Simulation summary

gas-phase reaction Ti(C5Me5)(NMe2)3 → Ti(C5Me5)(NMe2)2 + NMe2 / a collision-limit estimate on PBE0-D3(BJ) (remark: not checked against measurements) / log10 k∞ (s⁻¹), upper bound, 200 °C: -6.3 / log10 k∞ (s⁻¹), upper bound, 300 °C: -1.6 / log10 k∞ (s⁻¹), upper bound, 400 °C: 1.6
gas-phase reaction Fe(PF3)3 → Fe(PF3)2 + PF3 / a collision-limit estimate on ωB97M-V//PBE0-D3(BJ) (remark: not checked against measurements) / log10 k∞ (s⁻¹), upper bound, 200 °C: 3.6 / log10 k∞ (s⁻¹), upper bound, 300 °C: 6.4 / log10 k∞ (s⁻¹), upper bound, 400 °C: 8.3
the gas-phase reaction Hf(MeCp)(OEt)3 → Hf(MeCp)(OEt)2 + OEt / a collision-limit estimate on CCSD(T)//PBE0-D3(BJ) (remark: not checked against measurements) / log10 k∞ (s⁻¹), upper bound, 200 °C: -32.7 / log10 k∞ (s⁻¹), upper bound, 300 °C: -23.4 / log10 k∞ (s⁻¹), upper bound, 400 °C: -16.9
the gas-phase reaction TiCp2I2 → TiCp2I + I / a collision-limit estimate on PBE0-D3(BJ) (remark: not checked against measurements) / log10 k∞ (s⁻¹), upper bound, 200 °C: -1.3 / log10 k∞ (s⁻¹), upper bound, 300 °C: 1.9 / log10 k∞ (s⁻¹), upper bound, 400 °C: 4.2
gas-phase reaction Ge(nacnac)2 → Ge(nacnac) + nacnac, nacnac: N,N'-dimethyl-2,4-pentanediiminato / a collision-limit estimate on ωB97M-V//PBE0-D3(BJ) (remark: not checked against measurements; spin-contaminated; a ground state's spin is unsure) / log10 k∞ (s⁻¹), upper bound, 200 °C: 7.8 / log10 k∞ (s⁻¹), upper bound, 300 °C: 10.2 / log10 k∞ (s⁻¹), upper bound, 400 °C: 11.9
gas-phase reaction InMe2(NHEt) → InMe2 + NHEt / a collision-limit estimate on ωB97M-V//PBE0-D3(BJ) (remark: not checked against measurements) / log10 k∞ (s⁻¹), upper bound, 200 °C: -13.0 / log10 k∞ (s⁻¹), upper bound, 300 °C: -7.3 / log10 k∞ (s⁻¹), upper bound, 400 °C: -3.4
gas-phase reaction IrCp(CO)(NH3) → IrCp(CO) + NH3 / a collision-limit estimate on ωB97M(2)//PBE0-D3(BJ) (remark: not checked against measurements; a ground state's spin is unsure) / log10 k∞ (s⁻¹), upper bound, 200 °C: 0.1 / log10 k∞ (s⁻¹), upper bound, 300 °C: 3.2 / log10 k∞ (s⁻¹), upper bound, 400 °C: 5.5
the gas-phase reaction TaHCl4 → TaHCl3 + Cl / a collision-limit estimate on ωB97M-V//PBE0-D3(BJ) (remark: not checked against measurements) / log10 k∞ (s⁻¹), upper bound, 200 °C: -23.9 / log10 k∞ (s⁻¹), upper bound, 300 °C: -16.7 / log10 k∞ (s⁻¹), upper bound, 400 °C: -11.6
gas-phase reaction [TaBr5]2 → 2 TaBr5 / a collision-limit estimate on PBE0-D3(BJ) (remark: not checked against measurements; at the collision or kT/h limit) / log10 k∞ (s⁻¹), upper bound, 200 °C: 13.0 / log10 k∞ (s⁻¹), upper bound, 300 °C: 13.1
gas-phase reaction AlCl2 → AlCl + Cl / a collision-limit estimate on PBE0-D3(BJ) (remark: not checked against measurements) / log10 k∞ (s⁻¹), upper bound, 200 °C: -18.3 / log10 k∞ (s⁻¹), upper bound, 300 °C: -12.4 / log10 k∞ (s⁻¹), upper bound, 400 °C: -8.3
gas-phase reaction [ZnMeI]2 → 2 ZnMeI / a collision-limit estimate on r2SCAN-D4//PBE0-D3(BJ) (remark: not checked against measurements) / log10 k∞ (s⁻¹), upper bound, 200 °C: 9.7 / log10 k∞ (s⁻¹), upper bound, 300 °C: 10.8 / log10 k∞ (s⁻¹), upper bound, 400 °C: 11.6
gas-phase reaction Mo(NMe2)4 → Mo(NMe2)3 + NMe2 / a collision-limit estimate on CCSD(T)//PBE0-D3(BJ) (remark: not checked against measurements) / log10 k∞ (s⁻¹), upper bound, 200 °C: -12.1 / log10 k∞ (s⁻¹), upper bound, 300 °C: -6.4 / log10 k∞ (s⁻¹), upper bound, 400 °C: -2.4